First-principles data

layered perovskite Cs3Sb2Br9, Pb at the Sb position (Pb_Sb), 1 of 4 replaced by PBE => substitutional energy 0.17 eV
Be2Zn6S6TeSe (Pm), Bi substituting for S (site 4 of 6), 1 in 12 by PBEsol => substitutional energy 3.51 eV
zinc-blende SnC (F-43m), Bi substituting for Sn, 1 in 16 by PBE+D3(BJ) (remark: doubtful: it includes the strain energy of another functional's geometry) => substitutional energy 2.49 eV
InCu3O2 (indium copper oxide) (R-3m), Mg at the Cu position (Mg_Cu), 1 of 12 replaced by PBE => substitutional energy -1.32 eV
Ge2CO2 (I-4m2), F substituting for O, under -0.5% of biaxial strain in the (001) plane (on the ordered crystal's own axes), 1 in 10 by LDA (remark: doubtful: it includes the strain energy of another functional's geometry) => substitutional energy 0.73 eV
KMgScN2 (P-4m2), Sb substituting for Mg, 1 in 8 by r2SCAN (remark: doubtful: it includes the strain energy of another functional's geometry) => substitutional energy 3.46 eV
Zr-Al compound ZrAl3 (C2/m), Sn at the Al position (Sn_Al) (site 3 of 3), 1 of 24 replaced by PBE => substitutional energy 0.78 eV
Sn2PtS4Se2, Sb substituting for Se in a sheet, 1 in 6 by PBE => substitutional energy 1.26 eV
ordered Sn0.125Si0.875 (P3m1), P at the Si position (P_Si) (site 1 of 7), 1 of 28 replaced by vdW-DF-cx (remark: doubtful: it includes the strain energy of another functional's geometry) => substitutional energy 0.22 eV
ordered Sn0.25Si0.75O2 (Immm), Bi at the Sn position (Bi_Sn), 1 of 4 replaced by AM05 (remark: doubtful: it includes the strain energy of another functional's geometry) => substitutional energy 4.46 eV
3C-SiC (F-43m), Sb at the Si position (Sb_Si), 1 of 16 replaced by PBE+D3(BJ) (remark: doubtful: it includes the strain energy of another functional's geometry) => substitutional energy 3.93 eV
Mg2CdZnO4 (magnesium cadmium zinc oxide) (P4mm), Cl at the O position (Cl_O) (next to 1 Cd, 1 Mg and 4 Zn), 1 of 16 replaced by MACE-MPA-0+D3(BJ) (machine-learned potential) (remark: doubtful: it relaxed to a cell whose proportions differ from the given one's by over 8%) => substitutional energy 2.56 eV
Ga2In3As5 (Cm), Ge substituting for In (site 3 of 3), 1 in 9 by r2SCAN+D3(BJ) (remark: doubtful) => substitutional energy 1.07 eV
GaSe (gallium selenide), I at the Se position (I_Se) in a sheet, 1 of 18 replaced by LDA (remark: doubtful: it includes the strain energy of another functional's geometry) => substitutional energy 1.41 eV
La2O2Se (P-3m1), S at the Se position (S_Se), 1 of 6 replaced by MACE-MPA-0 (machine-learned potential) => substitutional energy -0.20 eV
MoSTe (P-3m1), P at the S position (P_S), ε_biaxial = -0.8%, strain plane (0001) in the ordered-cell basis, doping level 1/8 by MACE-MPA-0+D3(BJ) (machine-learned potential) => substitutional energy 1.25 eV
ScAlTa2O8 (scandium aluminum tantalum oxide) (Imm2), W at the Ta position (W_Ta) (site 2 of 2), 1 of 6 replaced by PBEsol => substitutional energy 3.16 eV
GaAlAsSb (R3m), Pb substituting for Al, 1 in 7 by LDA (remark: doubtful: it includes the strain energy of another functional's geometry) => substitutional energy 1.41 eV
GaIn2P2As (P3m1), Zn at the Ga position (Zn_Ga), 1 of 4 replaced by PBE+D3(BJ) => substitutional energy 0.85 eV
rock-salt SrTe (Fm-3m), As at the Te position (As_Te), 1 of 16 replaced by PET-OMat-S (machine-learned potential) => substitutional energy 1.76 eV
Mg2Zn2SiGeS8 (C2/m), Li at the Zn position (Li_Zn), 1 of 4 replaced by PET-MAD-S 1.6 (machine-learned potential) => substitutional energy -0.03 eV
InGaZnO4 (indium gallium zinc oxide) (R3m), Hg at the Ga position (Hg_Ga), 1 of 4 replaced by PBE+D3(BJ) (remark: doubtful: it includes the strain energy of another functional's geometry) => substitutional energy 5.51 eV
ordered W0.5Mo0.5Se2 (P-6m2), Cr at the Mo position (Cr_Mo), biaxial ε∥ = -1.2% on (0001), doping level 1/4 by PBE+D3(BJ) (remark: doubtful) => substitutional energy 0.69 eV
ordered In0.8Al0.2Sb (Cm), Si at the In position (Si_In) (site 1 of 4), 1 of 12 replaced by r2SCAN (remark: doubtful) => substitutional energy 1.46 eV